First-principles data

With DFT (r2SCAN), we obtain for Ba4Ti3O10 (Fmm2) an elastic constant C44 of 62.5 GPa, an elastic constant C55 of 24.8 GPa and an elastic constant C66 of 63.5 GPa.
With r²SCAN+rVV10 and r²SCAN, we obtain for C8H6CdClN3O3S (P21) an elastic constant C46 of 0.6 GPa.
Calculations on Zn4P6N12Te (I-43m) with DFT (r2SCAN) yield an elastic constant C11 of 254 GPa, an elastic constant C12 of 124 GPa and an elastic constant C44 of 101 GPa.
With r²SCAN+rVV10 and r²SCAN, we obtain for magnesium telluride (R3m) an elastic constant C11 of 57.4 GPa, an elastic constant C12 of 31.9 GPa, an elastic constant C13 of 26.5 GPa, an elastic constant C33 of 62.8 GPa, an elastic constant C44 of 11.1 GPa and an elastic constant C14 of 1.7 GPa.
Calculations on PdF4 (Fdd2) with DFT (r2SCAN) yield an elastic constant C44 of 23.6 GPa, an elastic constant C55 of 19.0 GPa and an elastic constant C66 of 41.5 GPa.
Calculations on tin(II) phenylphosphonate (Cc) with r²SCAN+rVV10 and r²SCAN yield an elastic constant C11 of 39.5 GPa, an elastic constant C12 of 12.3 GPa, an elastic constant C13 of 15.5 GPa, an elastic constant C22 of 10.2 GPa, an elastic constant C23 of 7.9 GPa and an elastic constant C33 of 26.2 GPa.
With PBEsol+U, we obtain for SrRhRuO6 (P312) an elastic constant C11 of 212 GPa, an elastic constant C12 of 125 GPa, an elastic constant C13 of 58.6 GPa, an elastic constant C33 of 93.6 GPa, an elastic constant C44 of 35.9 GPa and an elastic constant C15 of 13.1 GPa.
With r²SCAN+U and HSE06, we obtain for NiIn2SnO6 (R3) an elastic constant C11 of 305 GPa, an elastic constant C12 of 154 GPa, an elastic constant C13 of 116 GPa, an elastic constant C33 of 232 GPa, an elastic constant C44 of 72.3 GPa and an elastic constant C14 of 7.1 GPa.